First-principles data

Task: estimate the WC result for the (11-20) surface of Ba2BiI (R-3m) (12.6 Å film) (remark: doubtful: it includes the strain energy of another functional's geometry).
Answer: surface energy γ 0.47 J/m^2

Q: What does r2SCAN+D3(BJ) give for the (101) surface of La6Sn3O2 (I4/mmm) (9.5 Å film)?
A: The work function Φ is 2.06 eV.

Q: What does r2SCAN give for the La$_6$P$_5$S (010) surface (C2/m, no. 12) (6.3 Å film)?
A: The surface energy γ is 1.48 J/m^2.

Task: estimate the rev-vdW-DF2 result for a neutral Si vacancy in C$_2$SiTa (P$\bar{4}$m2, no. 115) (32-atom cell, from the pure elements) (remark: doubtful: it includes the strain energy of another functional's geometry).
Answer: E$_{form}$ 5.12 eV

Q: What does mBEEF give for the Ag$_2$SeTe$_2$ (100) surface (C2/m, no. 12) (10.4 Å film) (remark: doubtful: it includes the strain energy of another functional's geometry)?
A: The surface energy γ is 0.32 J/m^2.

Q: What does SevenNet-0 (machine-learned potential) give for Zn substituting for Al (site 1 of 3) in Al$_5$In (P4/mmm, no. 123) (1 in 20)?
A: The ΔE$_{sub}$ is 0.09 eV.

Q: What does r2SCAN+D3(BJ)-ATM give for the MoV (110) surface (Fd$\bar{3}$m, no. 227) (12.9 Å film)?
A: The near-Fermi-level density of states (DOS, window half-width ≈ 0.2 eV) is 0.941 states/eV per atom.

Q: What does vdW-DF3-opt2 give for a (110)-oriented slab of Ta$_8$Zn (about 14 Å thick)?
A: The work function Φ is 5.02 eV.

Q: What does SevenNet-0 (machine-learned potential) give for Pd substituting for Ta (site 1 of 2) in 4Hb-tantalum disulfide (P6$_3$/mmc, no. 194) (1 in 12) (remark: doubtful: it includes the strain energy of another functional's geometry)?
A: The ΔE$_{sub}$ is 2.20 eV.

Task: estimate the PBEsol result for Ni substituting for Li (site 1 of 2) in GeLi$_2$Se$_4$Zn (Pc, no. 7) (1 in 8).
Answer: net spin magnetic moment per cell 1 μB and maximum local spin moment 0.744 μB

Task: estimate the PBEsol result for a neutral Al vacancy (site 2 of 3) in Al$_6$CuPt (Pmmm, no. 47) (32-atom cell).
Answer: near-Fermi-level density of states (DOS, window half-width ≈ 0.4 eV) 0.382 states/eV per atom

Task: estimate the EAM (force field) result for the Cu$_3$Ni$_2$Pt (11$\bar{2}$0) surface (P$\bar{6}$m2, no. 187) (3.9 Å film).
Answer: surface energy γ 2.12 J/m^2

Task: estimate the PBEsol result for N substituting for O in Cl$_5$Cs$_2$MoO (I4mm, no. 107) (1 in 4).
Answer: net spin magnetic moment per cell 3 μB and maximum local spin moment 0.433 μB

Task: estimate the HSE06 result for a (101) film of Sr2Ag2In (about 9 Å thick (on the ordered crystal's own axes), with Ba for the outermost Sr).
Answer: work function Φ 2.36 eV

Task: estimate the GAM result for a neutral Mo vacancy (next to 8 Ge and 2 Si) in Ge$_3$Mo$_2$Si (Cm, no. 8) (36-atom cell).
Answer: near-Fermi-level density of states (DOS, window half-width ≈ 0.4 eV) 0.189 states/eV per atom

Q: What does r2SCAN+rVV10 give for RuCoNi (I4mm) (remark: doubtful)?
A: The net spin moment is 1.01 μB/atom.

Task: estimate the HSE06 result for Fe$_3$Ga$_3$HfIr$_2$RhTi$_2$ (Cm, no. 8).
Answer: atomic volume 13.6 Å3/atom

Q: What does PBEsol give for InMnScSe$_3$ (Cmcm, no. 63) (remark: not the ground state)?
A: The polycrystalline longitudinal elastic wave velocity v$_l$ is 3.265 km s⁻¹, the S-wave velocity of the polycrystalline material is 1.961 km s⁻¹ and the θ$_D$ from the mean sound velocity is 228.9 K.

Q: What does LDA give for the (001) surface of BaSnS3 (Pnma) (14.5 Å film)?
A: The ionization potential is 4.61 eV.

Q: What does HISS give for a neutral Pd vacancy (site 1 of 3) in AlPd$_4$Sr$_2$Zn$_3$ (P$\bar{4}$m2, no. 115) (30-atom cell)?
A: The near-Fermi-level density of states (DOS, window half-width ≈ 0.4 eV) is 0.315 states/eV per atom.

Task: estimate the LAK result for CdPb$_2$Se$_2$Te (P$\bar{3}$m1, no. 164).
Answer: hole eff. mass (directional harmonic avg.) 0.502 m_e

Q: What does r2SCAN give for NbO$_{14}$Sb$_3$Sr$_4$ (Cm, no. 8)?
A: The average nearest-neighbor distance around Nb (CN = 6) is 1.997 Å and the average nearest-neighbor distance around Sb (CN = 6) is 1.996 Å.

Task: estimate the WC result for Mo substituting for Cr in CrO$_5$P (Cc, no. 9) (1 in 4).
Answer: computed HOMO-LUMO energy gap ΔE$_{HL}$ 0.148 eV

Q: What does r2SCAN give for Be substituting for Mg in NaCl-type magnesium selenide (1 in 27)?
A: The unit-cell parameter a is 5.477 Å, the avg. dopant–NN distance (6 neighbors) is 2.645 Å and the volume change per atom is 0.211 %.